| formula | space group | system | method | remark | result |
|---|---|---|---|---|---|
| (2×1)-reconstructed Si$_{0.5}$Ge$_{0.5}$(100) surface with each dimer atom terminated by one chlorine atom | - | etch step (*Ge)(*Si)(*SiCl)GeCl + HCl(g) → (*Ge)(*Si)GeCl2 + *SiHCl (HCl breaking the Ge-Si dimer bond), at the Ge that starts bonded to Cl at 2.16, Si at 2.41, Si at 2.47 and Ge at 2.44 Å, whose 2.47 Å bond breaks, 1.22 nm² cell | transition-state theory on r2SCAN+rVV10 | this method missed its lab check on barriers; a lower path may exist; one random arrangement of the alloy | log10(r/s⁻¹) for barrier crossing per vacant site from the gas at 1 Torr and 25 °C -24.0; log10(r/s⁻¹) for barrier crossing per vacant site from the gas at 1 Torr and 250 °C -12.4; log10(r/s⁻¹) for barrier crossing per vacant site from the gas at 1 Torr and 600 °C -6.1; log10 of the forward rate constant (s⁻¹) at 25 °C, starting from the adsorbed reactant -17.4; log10 of the forward rate constant (s⁻¹) at 250 °C, starting from the adsorbed reactant -4.9 |
| Si-Cl cleavage reaction between the OH⁻ anion and halogen-etched silicon in aqueous media (cluster model: Si(SiH$_{3}$)$_{3}$-Cl) | - | 1 M etchant, +3 explicit H2O, direct reaction, no adduct formed | B3LYP-D4/C-PCM | this method missed its lab check; rough, as its top isn't a saddle | rise in G at 25 °C evaluated between the same two points as the ωB97M-V barrier 47.4 kJ mol⁻¹ |
| Ni1 Si1 | #62 | tungsten atom occupying a nickel lattice site (W$_{\mathrm{Ni}}$), chemical potentials bounded by the elemental phases or spontaneous vacancy formation, competing compounds not considered | r2SCAN | not checked against measurements | dissolution energy of W from bulk W (Ni-rich) 2.05 eV; dissolution energy of W from bulk W (Si-rich) 1.10 eV |
| bare Ru(0001) | - | diethyl disulfide adsorbed, 1.01 nm² cell | r2SCAN+rVV10 | - | adsorption energy for molecular (undissociated) adsorption, negative if favourable -0.86 eV |
| beta-Si3N4 | P63/m | Au on Si's site, charge +1, spin 1, about C1 symmetry, nucleus: Si with 4 N at 1.70 to 1.77 Å, 1.77 Å from the atom with the most spin | HSE06 | - | net unpaired spin inside the atomic Voronoi polyhedron 0.002 electrons; atomic s spin population ρ$_{s}$ (PAW sphere) -0.002 electrons; p contribution to the site's PAW-sphere spin magnetisation -0.005 electrons; N$_{d}$↑ − N$_{d}$↓ in the atom's PAW sphere 0.004 electrons |
| gas-phase dissociative electron attachment e⁻ + In(vinyl)2 → In(vinyl)⁻ + C2H3 | - | - | B2GP-PLYP-D3(BJ)//ωB97X-D3(BJ) | not checked against measurements | thermodynamic threshold (T = 0 K) 1.16 eV |
| bare amorphous InGaZnO4 | - | surface In atom (bonded to 3 O, and to O of the adsorbate; 4.2 Å below the adsorbate-free surface's top heavy atom) beside adsorbed atomic O, coverage 0.86 per nm² | r2SCAN ΔSCF on r2SCAN+rVV10 geometries | its lab check passed, but had no case like this; one small patch, and a learned potential made the glass; its calibration, in a metal, may not carry over; a bond of the surface opens | binding energy E$_{b}$ of the indium 3d5/2 level with respect to the vacuum level of the surface without adsorbates (calibrated to one measured line) 450.51 eV |
| dipolar dissociation (DD) channel e⁻ + SiHFCl → F⁻ + [SiHCl]⁺ + e⁻ (gas phase) | - | - | PBE0-D3(BJ)//ωB97X-D3(BJ) | not checked against measurements | thermodynamic threshold (T = 0 K) 10.92 eV |